Calculated properties

| Crystal | System | Theory | Remark | Result |
|---|---|---|---|---|
| amorphous In-Ga-Zn oxide (In:Ga:Zn = 1:3:6) | O atom (bonded to 4 Zn; 3.35 Å from the defect) at an O vacancy (charge 0; the missing O was bonded to 1 Ga and 2 Zn; nearest metals Ga at 1.5 Å, Zn at 1.6 Å, Zn at 2.6 Å, Ga at 2.9 Å and Zn at 3.7 Å) | HSE06 on r²SCAN geometries | such values missed their lab check; a learned potential made the glass; includes a lasting rearrangement of the glass | C_Q (e²qQ/h) of ¹⁷O -2.94 MHz |
| amorphous mixed oxide of indium, gallium and zinc in the atomic proportions 2:1:3 | O atom (bonded to 2 In and 1 Ga at 1.82 to 2.15 Å), defect-free, quenched sample 1 | LAK on r²SCAN geometries | such values missed their lab check; a learned potential made the glass | C_Q (e²qQ/h) of ¹⁷O 5.29 MHz |
| amorphous mixed oxide of indium, gallium and zinc in the atomic proportions 1:1:2 | O atom (bonded to 1 In and 3 Zn; 3.73 Å from the defect) at interstitial H (charge +1; as a hydroxyl; nearest metals Zn at 2.3 Å, Zn at 2.5 Å, Ga at 2.5 Å, In at 2.9 Å and Ga at 3.0 Å) | HSE06 on r²SCAN geometries | such values missed their lab check; a learned potential made the glass | C_Q (e²qQ/h) of ¹⁷O 2.17 MHz |
| amorphous mixed oxide of indium, gallium and zinc in the atomic proportions 4:2:3 | O atom (bonded to 3 In and 1 Zn; 3.40 Å from the defect) at an O vacancy (charge +2; the missing O was bonded to 1 In, 1 Ga and 2 Zn; nearest metals Zn at 2.3 Å, Zn at 2.3 Å, Ga at 2.9 Å, Ga at 3.2 Å and In at 3.7 Å) | LAK on r²SCAN geometries | such values missed their lab check; a learned potential made the glass; includes a lasting rearrangement of the glass; the sign means little, as η is near 1 | C_Q (e²qQ/h) of ¹⁷O 2.43 MHz |
| low-density a-InGaZnO$_4$ (ρ = 4.75 g/cm³) | O atom (bonded to 1 In and 2 Ga; 3.74 Å from the defect) at interstitial H (charge -1; as a hydroxyl; nearest metals Ga at 2.3 Å, In at 2.6 Å, Zn at 3.0 Å, Ga at 3.1 Å and In at 3.1 Å) | LAK on r²SCAN geometries | such values missed their lab check; a learned potential made the glass; metals trap two of the electrons, and in HSE06 such forms are almost never as stable as charge +1 | C_Q (e²qQ/h) of ¹⁷O 4.99 MHz |
| amorphous mixed oxide of indium, gallium and zinc in the atomic proportions 2:1:1 | O atom (bonded to 3 In and 1 Ga at 1.90 to 2.32 Å), defect-free, quenched sample 5 | HSE06 on r²SCAN geometries | such values missed their lab check; a learned potential made the glass; the sign means little, as η is near 1 | C_Q (e²qQ/h) of ¹⁷O 1.51 MHz |
| amorphous mixed oxide of indium, gallium and zinc in the atomic proportions 10:1:1 | O atom (bonded to 4 In; 2.85 Å from the defect) at an O vacancy holding one H (charge -1; as H on metal; the missing O was bonded to 4 In; nearest metals In at 2.2 Å, In at 2.2 Å, In at 2.2 Å, In at 2.3 Å and In at 3.6 Å) | r2SCAN meta-GGA | such values missed their lab check; a learned potential made the glass; it may ionize in a larger cell; metals trap two of the electrons, and in HSE06 such forms are almost never as stable as charge +1 | C_Q (e²qQ/h) of ¹⁷O 2.37 MHz; quadrupolar asymmetry 0.62 |
| amorphous mixed oxide of indium, gallium and zinc in the atomic proportions 3:1:2 | O atom (bonded to 1 In, 1 Ga and 1 Zn; 3.77 Å from the defect) at interstitial H (charge +1; as a hydroxyl; nearest metals In at 2.6 Å, In at 2.7 Å, In at 2.7 Å, Zn at 2.9 Å and Ga at 3.0 Å) | HSE06 on r²SCAN geometries | such values missed their lab check; a learned potential made the glass; the structure isn't a minimum in HSE06 | C_Q (e²qQ/h) of ¹⁷O 5.06 MHz |